## zinc-blende BP [F-43m], Mo on B's site, charge +1, 2 unpaired electrons, no free-carrier scattering, 1e20 defects/cm³
PBEsol (partly with r2SCAN force constants) + T-matrix and Boltzmann transport results
remark: the same calculation in r2SCAN missed its lab check on dopants that give free carriers; leaves out scattering by the defect's spin or reorientation; from a small supercell, whose images affect the defect strongly
mean phonon scattering rate at 1.5 THz due solely to defect-induced IFC changes: 0.22 ns⁻¹
mean phonon scattering rate at 2 THz due solely to defect-induced IFC changes: 0.76 ns⁻¹
mean phonon scattering rate at 3 THz due solely to defect-induced IFC changes: 5.0 ns⁻¹
mean phonon scattering rate at 4 THz due solely to defect-induced IFC changes: 38 ns⁻¹
mean phonon scattering rate at 6 THz due solely to defect-induced IFC changes: 160 ns⁻¹
mean phonon scattering rate at 8 THz due solely to defect-induced IFC changes: 160 ns⁻¹

## magnesia [Fm-3m], P replacing O (P_O), 1 × 10²⁰ cm⁻³ neutral defects, each with 1 unpaired spin
r2SCAN + T-matrix and Boltzmann transport results
remark: this method missed its lab check; leaves out scattering by the defect's spin or reorientation; the change in the bonds probably reaches beyond the atoms calculated
mean phonon scattering rate at 2 THz due solely to defect-induced IFC changes: 2.2 ns⁻¹
mean phonon scattering rate at 3 THz due solely to defect-induced IFC changes: 16 ns⁻¹
mean phonon scattering rate at 4 THz due solely to defect-induced IFC changes: 78 ns⁻¹
mean phonon scattering rate at 6 THz due solely to defect-induced IFC changes: 280 ns⁻¹
mean phonon scattering rate at 8 THz due solely to defect-induced IFC changes: 230 ns⁻¹
mean phonon scattering rate at 12 THz due solely to defect-induced IFC changes: 260 ns⁻¹

## β-gallia [C2/m], Sc replacing Ga (Sc_Ga), octahedral Ga site, neutral charge state, defect concentration 1 × 10²⁰ cm⁻³
PBEsol (partly with r2SCAN force constants) + T-matrix and Boltzmann transport results
remark: the same calculation in r2SCAN missed its lab check; the longest shear waves are probably too slow
mean phonon scattering rate at 1 THz due solely to defect-induced IFC changes: 0.057 ns⁻¹

## zinc-blende GaAs [F-43m], Cu on Ga's site, charge -2, no free-carrier scattering, 1e20 defects/cm³
HSE06 (partly with r2SCAN force constants) + T-matrix and Boltzmann transport results
remark: the same calculation in r2SCAN missed its lab check on dopants that give free carriers; the defect's scattering is probably a little low; the change in the bonds probably reaches beyond the atoms calculated
mean phonon scattering rate at 0.5 THz due solely to defect-induced IFC changes: 0.012 ns⁻¹
mean phonon scattering rate at 1 THz due solely to defect-induced IFC changes: 0.23 ns⁻¹
mean phonon scattering rate at 1.5 THz due solely to defect-induced IFC changes: 2.2 ns⁻¹
mean phonon scattering rate at 2 THz due solely to defect-induced IFC changes: 18 ns⁻¹
mean phonon scattering rate at 3 THz due solely to defect-induced IFC changes: 32 ns⁻¹
mean phonon scattering rate at 4 THz due solely to defect-induced IFC changes: 2.0 ns⁻¹

## zinc-blende GeSi [F-43m], In replacing Si (In_Si), ordered structure, -1 charge state, defect concentration 1×10²⁰ cm⁻³, electron-phonon scattering neglected
HSE06 (partly with r2SCAN force constants) + T-matrix and Boltzmann transport results
remark: the same calculation in r2SCAN missed its lab check on dopants that give free carriers; the real, disordered material conducts heat much less well
mean phonon scattering rate at 0.5 THz due solely to defect-induced IFC changes: 0.0047 ns⁻¹
mean phonon scattering rate at 1 THz due solely to defect-induced IFC changes: 0.078 ns⁻¹
mean phonon scattering rate at 1.5 THz due solely to defect-induced IFC changes: 0.49 ns⁻¹
mean phonon scattering rate at 2 THz due solely to defect-induced IFC changes: 2.9 ns⁻¹
mean phonon scattering rate at 3 THz due solely to defect-induced IFC changes: 75 ns⁻¹
mean phonon scattering rate at 4 THz due solely to defect-induced IFC changes: 36 ns⁻¹

## zincite (zinc(II) oxide), Zr replacing Zn (Zr_Zn), net charge +2 per defect, number density 1 x 10^20/cm^3, scattering by free charge carriers excluded
PBEsol (partly with r2SCAN force constants) + T-matrix and Boltzmann transport results
remark: the same calculation in r2SCAN missed its lab check on dopants that give free carriers; the defect's scattering is probably a little low; the change in the bonds probably reaches beyond the atoms calculated
mean phonon scattering rate at 1.5 THz due solely to defect-induced IFC changes: 45 ns⁻¹
mean phonon scattering rate at 2 THz due solely to defect-induced IFC changes: 46 ns⁻¹
mean phonon scattering rate at 3 THz due solely to defect-induced IFC changes: 39 ns⁻¹
mean phonon scattering rate at 4 THz due solely to defect-induced IFC changes: 31 ns⁻¹

## zinc-blende GaSb [F-43m], B on Sb's site, charge -2, no free-carrier scattering, 1e20 defects/cm³
HSE06 (partly with r2SCAN force constants) + T-matrix and Boltzmann transport results
remark: the same calculation in r2SCAN missed its lab check on dopants that give free carriers; the defect's scattering is probably a little low
mean phonon scattering rate at 0.5 THz due solely to defect-induced IFC changes: 0.011 ns⁻¹
mean phonon scattering rate at 1 THz due solely to defect-induced IFC changes: 0.30 ns⁻¹
mean phonon scattering rate at 1.5 THz due solely to defect-induced IFC changes: 7.9 ns⁻¹
mean phonon scattering rate at 2 THz due solely to defect-induced IFC changes: 48 ns⁻¹
mean phonon scattering rate at 3 THz due solely to defect-induced IFC changes: 38 ns⁻¹

## bixbyite indium sesquioxide [Ia-3], Mo replacing In (Mo_In), C2 site of the In sublattice, net charge +3, 1x10^20 defects per cm^3, ignoring scattering by free electrons and holes
PBEsol (partly with r2SCAN force constants) + T-matrix and Boltzmann transport results
remark: the same calculation in r2SCAN missed its lab check on dopants that give free carriers; the defect's scattering is probably a little low
mean phonon scattering rate at 0.5 THz due solely to defect-induced IFC changes: 0.098 ns⁻¹
mean phonon scattering rate at 1 THz due solely to defect-induced IFC changes: 1.4 ns⁻¹
mean phonon scattering rate at 1.5 THz due solely to defect-induced IFC changes: 7.2 ns⁻¹
mean phonon scattering rate at 2 THz due solely to defect-induced IFC changes: 29 ns⁻¹
mean phonon scattering rate at 3 THz due solely to defect-induced IFC changes: 120 ns⁻¹
mean phonon scattering rate at 4 THz due solely to defect-induced IFC changes: 120 ns⁻¹

## IGZO [R3m], F replacing O (F_O), ordered configuration, Ga1Zn3-coordinated O site, defect charge +1, 1×10²⁰ defects per cm³, scattering by free carriers not included
PBEsol (partly with r2SCAN force constants) + T-matrix and Boltzmann transport results
remark: the same calculation in r2SCAN missed its lab check on dopants that give free carriers; the defect's scattering is probably a little low; the real, disordered material conducts heat much less well
mean phonon scattering rate at 0.5 THz due solely to defect-induced IFC changes: 0.015 ns⁻¹
mean phonon scattering rate at 1 THz due solely to defect-induced IFC changes: 0.33 ns⁻¹
mean phonon scattering rate at 1.5 THz due solely to defect-induced IFC changes: 3.5 ns⁻¹
mean phonon scattering rate at 2 THz due solely to defect-induced IFC changes: 60 ns⁻¹
mean phonon scattering rate at 3 THz due solely to defect-induced IFC changes: 31 ns⁻¹
mean phonon scattering rate at 4 THz due solely to defect-induced IFC changes: 42 ns⁻¹

## carbon [Fd-3m], substitutional Au (Au_C), defect conc. 1E20/cm3, q = -1, 2 unpaired e⁻, excl. free-carrier scattering
PBEsol (partly with r2SCAN force constants) + T-matrix and Boltzmann transport results
remark: the same calculation in r2SCAN missed its lab check on dopants that give free carriers; leaves out scattering by the defect's spin or reorientation; rough, as its spin state depends on the k-points
mean phonon scattering rate at 4 THz due solely to defect-induced IFC changes: 33 ns⁻¹
mean phonon scattering rate at 6 THz due solely to defect-induced IFC changes: 910 ns⁻¹
mean phonon scattering rate at 8 THz due solely to defect-induced IFC changes: 300 ns⁻¹
mean phonon scattering rate at 12 THz due solely to defect-induced IFC changes: 100 ns⁻¹
mean phonon scattering rate at 16 THz due solely to defect-induced IFC changes: 180 ns⁻¹
mean phonon scattering rate at 24 THz due solely to defect-induced IFC changes: 110 ns⁻¹

## germanium-I, substitutional Ca (Ca_Ge), charge state -2, off-site Ca (interstitial–vacancy-like), free-carrier scattering neglected, defect concentration 1×10²⁰ cm⁻³
r2SCAN + T-matrix and Boltzmann transport results
remark: this method missed its lab check on dopants that give free carriers
mean phonon scattering rate at 0.5 THz due solely to defect-induced IFC changes: 0.24 ns⁻¹
mean phonon scattering rate at 1 THz due solely to defect-induced IFC changes: 5.7 ns⁻¹
mean phonon scattering rate at 1.5 THz due solely to defect-induced IFC changes: 140 ns⁻¹
mean phonon scattering rate at 2 THz due solely to defect-induced IFC changes: 130 ns⁻¹
mean phonon scattering rate at 3 THz due solely to defect-induced IFC changes: 100 ns⁻¹
mean phonon scattering rate at 4 THz due solely to defect-induced IFC changes: 76 ns⁻¹

## 3C-SiC [F-43m], B on C's site, charge -1, no free-carrier scattering, 1e20 defects/cm³
r2SCAN + T-matrix and Boltzmann transport results
remark: this method missed its lab check on dopants that give free carriers; the defect's scattering is probably a little low; the change in the bonds probably reaches beyond the atoms calculated
mean phonon scattering rate at 2 THz due solely to defect-induced IFC changes: 0.012 ns⁻¹
mean phonon scattering rate at 3 THz due solely to defect-induced IFC changes: 0.061 ns⁻¹
mean phonon scattering rate at 4 THz due solely to defect-induced IFC changes: 0.21 ns⁻¹
mean phonon scattering rate at 6 THz due solely to defect-induced IFC changes: 1.4 ns⁻¹
mean phonon scattering rate at 8 THz due solely to defect-induced IFC changes: 8.7 ns⁻¹
mean phonon scattering rate at 12 THz due solely to defect-induced IFC changes: 20 ns⁻¹

## α-Al2O3 [R-3c], C on O's site, charge -1, 1 unpaired electron, no free-carrier scattering, 1e20 defects/cm³
PBEsol (partly with r2SCAN force constants) + T-matrix and Boltzmann transport results
remark: the same calculation in r2SCAN missed its lab check on dopants that give free carriers; the defect's scattering is probably a little low; leaves out scattering by the defect's spin or reorientation
mean phonon scattering rate at 2 THz due solely to defect-induced IFC changes: 0.13 ns⁻¹
mean phonon scattering rate at 3 THz due solely to defect-induced IFC changes: 0.68 ns⁻¹
mean phonon scattering rate at 4 THz due solely to defect-induced IFC changes: 2.3 ns⁻¹
mean phonon scattering rate at 6 THz due solely to defect-induced IFC changes: 29 ns⁻¹
mean phonon scattering rate at 8 THz due solely to defect-induced IFC changes: 73 ns⁻¹
mean phonon scattering rate at 12 THz due solely to defect-induced IFC changes: 96 ns⁻¹

## cubic boron nitride, Cu interstitial (Cu_i), net charge -1 per defect, number density 1 x 10^20/cm^3, scattering by free charge carriers excluded
r2SCAN + T-matrix and Boltzmann transport results
remark: this method missed its lab check on dopants that give free carriers; the defect's scattering is probably a little low
mean phonon scattering rate at 3 THz due solely to defect-induced IFC changes: 0.44 ns⁻¹
mean phonon scattering rate at 4 THz due solely to defect-induced IFC changes: 1.5 ns⁻¹
mean phonon scattering rate at 6 THz due solely to defect-induced IFC changes: 11 ns⁻¹
mean phonon scattering rate at 8 THz due solely to defect-induced IFC changes: 69 ns⁻¹
mean phonon scattering rate at 12 THz due solely to defect-induced IFC changes: 210 ns⁻¹
mean phonon scattering rate at 16 THz due solely to defect-induced IFC changes: 190 ns⁻¹

## monoclinic hafnium dioxide [P2_1/c], La replacing Hf (La_Hf), net charge -1 per defect, number density 1 x 10^20/cm^3, scattering by free charge carriers excluded
HSE06 (partly with r2SCAN force constants) + T-matrix and Boltzmann transport results
remark: the same calculation in r2SCAN missed its lab check on dopants that give free carriers; the defect's scattering is probably a little low; the host's anharmonic force constants fit less well than usual
mean phonon scattering rate at 1.5 THz due solely to defect-induced IFC changes: 4.7 ns⁻¹
mean phonon scattering rate at 2 THz due solely to defect-induced IFC changes: 20 ns⁻¹
mean phonon scattering rate at 3 THz due solely to defect-induced IFC changes: 65 ns⁻¹
mean phonon scattering rate at 4 THz due solely to defect-induced IFC changes: 65 ns⁻¹
mean phonon scattering rate at 6 THz due solely to defect-induced IFC changes: 71 ns⁻¹
mean phonon scattering rate at 8 THz due solely to defect-induced IFC changes: 100 ns⁻¹

## zinc-blende GaP [F-43m], Y on Ga's site, neutral, 1e20 defects/cm³
PBEsol (partly with r2SCAN force constants) + T-matrix and Boltzmann transport results
remark: the same calculation in r2SCAN missed its lab check; from a small supercell, whose images affect the defect strongly
mean phonon scattering rate at 0.5 THz due solely to defect-induced IFC changes: 0.083 ns⁻¹
mean phonon scattering rate at 1 THz due solely to defect-induced IFC changes: 1.9 ns⁻¹
mean phonon scattering rate at 1.5 THz due solely to defect-induced IFC changes: 36 ns⁻¹
mean phonon scattering rate at 2 THz due solely to defect-induced IFC changes: 140 ns⁻¹
mean phonon scattering rate at 3 THz due solely to defect-induced IFC changes: 62 ns⁻¹

## 2H-aluminium nitride, Na interstitial (Na_i), net charge +1 per defect, number density 1 x 10^20/cm^3, scattering by free charge carriers excluded
r2SCAN + T-matrix and Boltzmann transport results
remark: this method missed its lab check on dopants that give free carriers; the defect's scattering is probably a little low
mean phonon scattering rate at 2 THz due solely to defect-induced IFC changes: 0.14 ns⁻¹
mean phonon scattering rate at 3 THz due solely to defect-induced IFC changes: 0.72 ns⁻¹
mean phonon scattering rate at 4 THz due solely to defect-induced IFC changes: 2.3 ns⁻¹
mean phonon scattering rate at 6 THz due solely to defect-induced IFC changes: 19 ns⁻¹
mean phonon scattering rate at 8 THz due solely to defect-induced IFC changes: 93 ns⁻¹
mean phonon scattering rate at 12 THz due solely to defect-induced IFC changes: 130 ns⁻¹

## β-trisilicon tetranitride, Fe replacing Si (Fe_Si), defect conc. 1E20/cm3, q = -2, 4 unpaired e⁻, excl. free-carrier scattering
r2SCAN + T-matrix and Boltzmann transport results
remark: this method missed its lab check on dopants that give free carriers; the defect's scattering is probably a little low; leaves out scattering by the defect's spin or reorientation; this method makes the pure crystal's conductivity far too high
mean phonon scattering rate at 2 THz due solely to defect-induced IFC changes: 1.7 ns⁻¹
mean phonon scattering rate at 3 THz due solely to defect-induced IFC changes: 25 ns⁻¹
mean phonon scattering rate at 4 THz due solely to defect-induced IFC changes: 170 ns⁻¹
mean phonon scattering rate at 6 THz due solely to defect-induced IFC changes: 220 ns⁻¹
mean phonon scattering rate at 8 THz due solely to defect-induced IFC changes: 180 ns⁻¹
mean phonon scattering rate at 12 THz due solely to defect-induced IFC changes: 140 ns⁻¹

## cubic BAs [F-43m], Hf on B's site, charge +1, Hf relaxed off the site, no free-carrier scattering, 1e20 defects/cm³
r2SCAN + T-matrix and Boltzmann transport results
remark: this method missed its lab check on dopants that give free carriers
mean phonon scattering rate at 1.5 THz due solely to defect-induced IFC changes: 0.75 ns⁻¹
mean phonon scattering rate at 2 THz due solely to defect-induced IFC changes: 2.6 ns⁻¹
mean phonon scattering rate at 3 THz due solely to defect-induced IFC changes: 21 ns⁻¹
mean phonon scattering rate at 4 THz due solely to defect-induced IFC changes: 150 ns⁻¹
mean phonon scattering rate at 6 THz due solely to defect-induced IFC changes: 92 ns⁻¹
mean phonon scattering rate at 8 THz due solely to defect-induced IFC changes: 87 ns⁻¹

## zinc-blende InP [F-43m], Mo on In's site, charge +1, 2 unpaired electrons, no free-carrier scattering, 1e20 defects/cm³
HSE06 (partly with r2SCAN force constants) + T-matrix and Boltzmann transport results
remark: the same calculation in r2SCAN missed its lab check on dopants that give free carriers; the defect's scattering is probably a little low; leaves out scattering by the defect's spin or reorientation
mean phonon scattering rate at 0.5 THz due solely to defect-induced IFC changes: 0.0099 ns⁻¹
mean phonon scattering rate at 1 THz due solely to defect-induced IFC changes: 0.32 ns⁻¹
mean phonon scattering rate at 1.5 THz due solely to defect-induced IFC changes: 3.7 ns⁻¹
mean phonon scattering rate at 2 THz due solely to defect-induced IFC changes: 20 ns⁻¹
mean phonon scattering rate at 3 THz due solely to defect-induced IFC changes: 23 ns⁻¹

## argutite (germanium oxide), Sn replacing Ge (Sn_Ge), neutral, defect concentration 1 × 10²⁰ cm⁻³
r2SCAN + T-matrix and Boltzmann transport results
remark: this method missed its lab check
mean phonon scattering rate at 1.5 THz due solely to defect-induced IFC changes: 0.093 ns⁻¹
mean phonon scattering rate at 2 THz due solely to defect-induced IFC changes: 0.24 ns⁻¹
mean phonon scattering rate at 3 THz due solely to defect-induced IFC changes: 1.2 ns⁻¹
mean phonon scattering rate at 4 THz due solely to defect-induced IFC changes: 10 ns⁻¹
mean phonon scattering rate at 6 THz due solely to defect-induced IFC changes: 27 ns⁻¹
mean phonon scattering rate at 8 THz due solely to defect-induced IFC changes: 34 ns⁻¹

## elemental silicon-I, vanadium interstitial, defect conc. 1E20/cm3, q = +2, 3 unpaired e⁻, excl. free-carrier scattering
PBEsol (partly with r2SCAN force constants) + T-matrix and Boltzmann transport results
remark: the same calculation in r2SCAN missed its lab check on dopants that give free carriers; leaves out scattering by the defect's spin or reorientation
mean phonon scattering rate at 1 THz due solely to defect-induced IFC changes: 0.020 ns⁻¹
mean phonon scattering rate at 1.5 THz due solely to defect-induced IFC changes: 0.12 ns⁻¹
mean phonon scattering rate at 2 THz due solely to defect-induced IFC changes: 0.49 ns⁻¹
mean phonon scattering rate at 3 THz due solely to defect-induced IFC changes: 12 ns⁻¹
mean phonon scattering rate at 4 THz due solely to defect-induced IFC changes: 74 ns⁻¹
mean phonon scattering rate at 6 THz due solely to defect-induced IFC changes: 120 ns⁻¹

## monoclinic zirconium oxide, As replacing Zr (As_Zr), net charge -1 per defect, number density 1 x 10^20/cm^3, scattering by free charge carriers excluded
PBEsol (partly with r2SCAN force constants) + T-matrix and Boltzmann transport results
remark: the same calculation in r2SCAN missed its lab check on dopants that give free carriers; the defect's scattering is probably a little low; the host's anharmonic force constants fit less well than usual
mean phonon scattering rate at 1.5 THz due solely to defect-induced IFC changes: 0.81 ns⁻¹
mean phonon scattering rate at 2 THz due solely to defect-induced IFC changes: 3.0 ns⁻¹
mean phonon scattering rate at 3 THz due solely to defect-induced IFC changes: 33 ns⁻¹
mean phonon scattering rate at 4 THz due solely to defect-induced IFC changes: 76 ns⁻¹
mean phonon scattering rate at 6 THz due solely to defect-induced IFC changes: 73 ns⁻¹
mean phonon scattering rate at 8 THz due solely to defect-induced IFC changes: 97 ns⁻¹

## rutile stannic oxide, Ta replacing Sn (Ta_Sn), net charge +1 per defect, number density 1 x 10^20/cm^3, scattering by free charge carriers excluded
PBEsol (partly with r2SCAN force constants) + T-matrix and Boltzmann transport results
remark: the same calculation in r2SCAN missed its lab check on dopants that give free carriers; the defect's scattering is probably a little low
mean phonon scattering rate at 1.5 THz due solely to defect-induced IFC changes: 0.33 ns⁻¹
mean phonon scattering rate at 2 THz due solely to defect-induced IFC changes: 2.5 ns⁻¹
mean phonon scattering rate at 3 THz due solely to defect-induced IFC changes: 34 ns⁻¹
mean phonon scattering rate at 4 THz due solely to defect-induced IFC changes: 22 ns⁻¹
mean phonon scattering rate at 6 THz due solely to defect-induced IFC changes: 27 ns⁻¹
mean phonon scattering rate at 8 THz due solely to defect-induced IFC changes: 79 ns⁻¹